DFT results

When neutral Vac_Ge (next to 1 Ge and 3 Si) in GeSi2 (Amm2, no. 38) (36-atom cell, Ge-rich) is calculated with DFT-PBEsol, the formation energy is 3.52 eV.

When AgMnSe2 (silver manganese selenide) (P-3m1, no. 164) is calculated with SevenNet-0 (machine-learned potential), the shear modulus (Hill average) is 14.51 GPa, the Young's modulus (Hill average) is 40.39 GPa, the elastic constant C11 is 85.78 GPa, the elastic constant C12 is 50.06 GPa, the elastic constant C13 is 49.94 GPa and the elastic constant C33 is 90.15 GPa.

We ran MACE-MPA-0 (machine-learned potential) on Mo2InGaO8 (Imm2) and found that its bulk modulus is 188 GPa.

We ran optB86b-vdW on a (100) film of YPd2Si2 (about 8 Å thick) and found that its work function is 4.47 eV.